At the GGA-PBEsol level, GaAl3Sb4 (P-43m) shows a V/N of 29.2 Å³/atom.
According to PBEsol+DMFT, CoAgRu6 (P2/m, #10) has a maximum long-time d-shell magnetic moment in the paramagnetic phase of 0.984 Bohr magnetons, a max. instantaneous d moment of 1.700 Bohr magnetons and a quasi-particle mass in units of the bare band mass of 1.788.
When CdSe (α, P63mc) is measured, the formation enthalpy is -146.2 kJ/mol (298.15 K, vapour pressure). At the DFT-LDA level, CdSe (cadmium selenide) (P6_3/mmc, #194) (initialized in the C2/m phase) shows a formation energy from the elements of -0.45 eV/atom.
At the HSE level, MnIrPt6 (I4/mmm) shows a density of states within about 0.4 eV of the Fermi energy of 0.781 states/eV per atom and a largest atomic spin magnetic moment of 4.451 Bohr magnetons.
According to MACE-MPA-0 (machine-learned potential), Ru4CuAl3 (P4/mmm, #123) has a G_Hill of 107.3 GPa, a Hill-averaged Young's modulus of 272.9 GPa, an elastic stiffness constant C11 of 350.7 GPa, an elastic stiffness constant C12 of 108.8 GPa, an elastic stiffness constant C13 of 140.2 GPa and an elastic stiffness constant C33 of 310.4 GPa.
According to TM, CaMgHg2Al2 (P-3m1, #164) (remark: doubtful: it includes the strain energy of another functional's geometry) has a formation energy from the elements of -0.20 eV/atom.
According to DFT-LDA, Sn5Se5S (Cm, #8) has a V/N of 26.3 Å³/atom.
According to r²SCAN, Sc5Cu4Al (P4/mmm, #123) (+4.5% uniaxial strain parallel to [100]) has a cell parameter along the c axis of 16.35 angstrom, a crystal density of 4.758 g/cm³, a ⟨d_NN⟩ of 2.819 angstrom, a minimum first-shell coordination distance d_min of Cu of 2.788 angstrom, a longest Cu–neighbour distance in the first coordination sphere of 2.845 angstrom and an average strain perpendicular to the loading direction of -1.621 %.
At the GGA-PBEsol level, Sc2OsNi (P4/mmm, #123) shows an avg. Fermi velocity v_F of 4.677 10⁵ m/s, a G_Hill of 69.32 GPa, a Hill-averaged Young's modulus of 179.2 GPa, an elastic stiffness constant C11 of 258.3 GPa, an elastic stiffness constant C12 of 95.24 GPa and an elastic stiffness constant C13 of 89.69 GPa.
According to vdW-DF-C09, Na2Zn2AsP (P-4m2, #115) has a calculated E_g^dir of 0.237 eV.
According to MACE-MPA-0 (machine-learned potential), MgZnSi2O6 (P3m1) (remark: without LO-TO splitting) has a maximum zone-center phonon frequency (no LO-TO splitting) of 995 cm-1.
According to HSEsol, LiYbSe2 (R-3m) has a conduction-band effective mass of 0.38 m₀.
According to optB86b-vdW, MgZnLa2Al2 (Immm) has a density of states within about 0.2 eV of the Fermi energy of 0.996 states/eV per atom.
At the HSE level, Ba3PbO5 (P-43m, #215) shows a calculated E_g^dir of 1.893 eV.
At the HSE level, PtB (platinum monoboride) (I4/mmm, #139) ([110]–[001] shear strain: +3.6%) shows a calculated energy gap of 0.00 eV.
At the r²SCAN level, GaVO4 (gallium vanadate) (C2/m, #12) shows a V/N of 11.4 Å³/atom.
At the GGA-PBEsol level, Li4HgP2 (R-3m, #166) shows a formation energy from the elements of -0.53 eV/atom.
According to PET-MAD-S 1.6+D3(BJ) (machine-learned potential), BaLaS2F (P4/nmm, #129) has a formation energy from the elements of -3.05 eV/atom.
At the HSE level, Rb2K2ZnP2 (R-3m, #166) (+1.2% uniaxial strain parallel to [1-100]) shows a calculated energy gap of 1.46 eV.
According to rMS-RPBEl, GaIn4AsP4 (R3m, #160) has a hole effective mass m_h* harmonically averaged over directions of 0.137 m₀.
According to DFT-LDA, Ne (Fm-3m) has a V/N of 14.1 Å³/atom.
According to MACE-MPA-0 (machine-learned potential), Sr3Ga3Ge2TaO14 (P321, #150) has a G_Hill of 40.32 GPa, a Hill-averaged Young's modulus of 104.5 GPa, an elastic stiffness constant C11 of 125.8 GPa, an elastic stiffness constant C12 of 57.51 GPa, an elastic stiffness constant C13 of 59.84 GPa and an elastic stiffness constant C33 of 171.9 GPa.
At the r2SCAN+D3(BJ) level, W2V2S5Te3 (Pm) (-0.75% biaxial strain in the (100) plane) shows a calculated energy gap of 0.00 eV.
According to DFT-LDA, PSeCl (P2_1/m, #11) (in the unit cell of AsSeCl) has a calculated energy gap of 0.62 eV.